DFT results

amorphous InGaZnO4 of low density (5.53 g/cm³), Ga atom (bonded to 4 O; 3.95 Å from the defect) at interstitial H (charge +1; as a hydroxyl; nearest metals Zn at 2.4 Å, Ga at 2.5 Å, Ga at 2.5 Å, In at 2.6 Å and In at 3.0 Å) / HSE06 on r²SCAN geometries (remark: such values missed their lab check; a learned potential made the glass) / ⁷¹Ga quadrupolar coupling constant C_Q: -19.4 MHz
NH₂-terminated α-cristobalite SiO₂(101) (4.9 NH₂/nm²), reaction NH2* + BuSH → SBu* + NH3 (BuSH = butanethiol), 1.63 nm² supercell / ωB97M-V//r²SCAN+rVV10 with a CCSD(T) cluster correction (remark: not checked against measurements; the slab has a lower form; the surface is metastable, as it has a lower form) / reaction energy including product desorption, relative to the separated reactants: 0.00 eV
gas-phase reaction Al(CH3)3 → Al(CH2)(CH3) + CH4 / RPBE//PBE0-D3(BJ) (remark: the same calculation in ωB97M-V missed its lab check on main-group barriers) / activation enthalpy of an individual reaction step at 298 K: 290.8 kJ mol⁻¹
a-InZnO (In:Zn = 1:1), O atom (bonded to 1 In and 3 Zn; 3.12 Å from the defect) at interstitial H (charge -1; as a hydroxyl; nearest metals Zn at 2.5 Å, Zn at 2.5 Å, Zn at 2.6 Å, In at 2.6 Å and In at 2.6 Å) / r²SCAN (remark: such values missed their lab check; a learned potential made the glass; metals trap two of the electrons, and in HSE06 such forms are almost never as stable as charge +1) / ¹⁷O quadrupolar coupling constant C_Q: 1.73 MHz / quadrupolar asymmetry parameter η_Q: 0.58
electron-induced heterolytic cleavage AlF(OH) → Al(OH)⁺ + F⁻ in the gas phase / r²SCAN-D4//ωB97X-D3(BJ) (remark: not checked against measurements) / thermochemical onset at 0 K: 10.32 eV
(2×1)-reconstructed Si₀.₅Ge₀.₅(100) with each dimer atom capped by a single H, surface Si atom (bonded to H, Si and Ge, and to Cl of the adsorbate; level with the adsorbate-free surface's top heavy atom) beside reacted Cl2 (split into Cl (on Ge) and Cl (on Si)), adsorbate coverage of 0.82 per nm² / PBEsol ΔSCF on r²SCAN+rVV10 geometries (remark: one random arrangement of the alloy; other products may be lower) / Si 2p3/2 BE (vs. E_vac of the adsorbate-free surface, one-point calibration to experiment): 104.90 eV / Si 2p3/2 BE shift from the substrate signal: 0.82 eV
Cl-modified H-Si(111) (originally one H on each top Si, 2.6 Cl/nm² in place of H), recoil ejection of Cl from the surface, outward normal impulse on an outermost chlorine atom bound to 1 surface silicon atom, 1.15 nm² simulation cell at 0 K / r²SCAN (remark: this method missed its lab check on differences between elements' cohesive energies) / energy cost of removing a neutral chlorine atom with all atomic positions fixed: 4.14 eV
gas-phase dissociative ionization e⁻ + Ga(CH2tBu)Cl2 → GaCl2⁺ + CH2tBu + 2 e⁻ / ωB97M-V//ωB97X-D3(BJ) (remark: not checked against measurements) / thermochemical onset at 0 K: 11.29 eV
P42/nmc-phase ZrO₂ (tetragonal), -2% biaxial strain relative to the polar phase's (001) plane, lowest-energy orientation for this phase / GGA-PBEsol (remark: the same calculation in r2SCAN+rVV10 missed its lab check) / mean static dielectric constant at fixed strain: 41.1 / static ε^S_33 in the film frame, with the fourfold axis in the film plane: 56.1 / smallest eigenvalue of the static ε_r tensor at zero strain change: 19.6 / median principal value of the static relative permittivity tensor, constant strain: 47.6 / maximum principal value of the clamped static dielectric tensor (constant strain): 56.1
CHF₃ on bare TiO₂ anatase (101), associative (non-dissociative) adsorption at 0.86 nm⁻² / ωB97M-V//r²SCAN+rVV10 (remark: not checked against measurements) / energy of adsorption, negative when adsorption is favorable: -0.51 eV
α-Al2O3 [R-3c], C on Al's site next to a vacancy of Al, charge +2, spin 2, about C1 symmetry / PBEsol on HSE06 geometries (remark: the ground state is unsure) / net spin magnetization summed over all Al sites: -0.03 electrons / net spin magnetization summed over all C sites: 0.00 electrons / net spin magnetization summed over all O sites: 4.03 electrons
wurtzite GaN doped with 12.5% Sc on the cation sites, no applied stress, one SQS realization with cell contents Ga₄₂Sc₆N₄₈ / r²SCAN+rVV10 / average Bader charge of Ga: 1.66 e / average Bader charge of Sc: 1.90 e / average Bader charge of N: -1.69 e
a-GaZnO (Ga:Zn = 1:5), Zn atom (neighbours O at 1.93, 1.98, 2.02 and 2.07 Å; nearest metal Zn at 2.77 Å; 5.26 Å from the defect) at an O vacancy (charge +1; the missing O was bonded to 4 Zn; nearest metals Zn at 1.7 Å, Zn at 1.9 Å, Zn at 2.1 Å, Zn at 2.5 Å and Zn at 3.4 Å) / r²SCAN (remark: not checked against measurements; a learned potential made the glass; the isotropic part lacks core polarization; this form is never the stable one in HSE06) / isotropic part of the ⁶⁷Zn hyperfine interaction: 5.1 MHz / ⁶⁷Zn hyperfine principal value (smallest in magnitude): 4.5 MHz / intermediate-magnitude principal component of the zinc-67 hyperfine interaction: 4.7 MHz / principal value of A(⁶⁷Zn) with the largest magnitude: 6.2 MHz
gas-phase silylation Ti(N(CH3)2)2Cl2 + SiH4 → Ti(N(CH3)2)2(SiH3)Cl + HCl / ωB97X-D3(BJ) / length of the reacting Ti–Cl bond in the first reactant: 2.23 Å / Mayer's bond order for the reacting titanium-chlorine bond in the first-listed reactant: 1.03 / q_Hirshfeld(Ti) in the first reactant: 0.45 e / d(H–Si) of the reacting bond in the second reactant: 1.48 Å / H-Si Mayer BO (reacting bond, reactant 2): 0.96
a vacancy of Ge in free-standing monolayer GeS (puckered) / HSE (remark: one charge is never the lowest in HSE06 (negative U); such values missed their lab check) / (0/-) CTL above the VBM: 1.75 eV / (0/-) CTL below the CBM: 0.71 eV / vacuum-referenced (0/-1) charge transition level: -3.85 eV / (-/2-) CTL above the VBM: 1.58 eV / (-/2-) CTL below the CBM: 0.88 eV / vacuum-referenced (-1/-2) charge transition level: -4.01 eV
gas-phase ion-pair formation e⁻ + GaMe(iBu) → GaMe⁺ + iBu⁻ + e⁻ / B2GP-PLYP-D3(BJ)//ωB97X-D3(BJ) (remark: not checked against measurements) / thermochemical onset at 0 K: 9.07 eV